We ran rev-vdW-DF2 on an ordered monolayer of the aminosilane C14H16F17NSi (O-H* + R-SiMe2(NMe2) → O-SiMe2R* + HNMe2, R = 1H,1H,2H,2H-perfluorodecyl) on hydroxylated rutile SnO2(110), with 4.7 terminal OH and 4.7 bridging OH per nm² (molecular coverage 2.33 nm⁻², 1 per periodic cell) (remark: sensitive to the slab's thickness) and found that its count of tail torsion angles in the gauche state is 0 per cell, its mean number of adsorbate–substrate bonds is 1 per molecule and its d(Si_mol–O_surf) is 1.69 Å.
We ran rev-vdW-DF2 on an ordered monolayer of the amine C18H39N (R-NH2 → RNH2*, R = octadecyl) on bare tetragonal SrTiO3(001), SrO-ended (3.3 molecules per nm², 1 per cell) and found that its count of tail torsion angles in the gauche state is 0 per cell, its mean number of adsorbate–substrate bonds is 2 per molecule and its avg. bond length, adsorbate N to substrate Sr is 2.99 Å.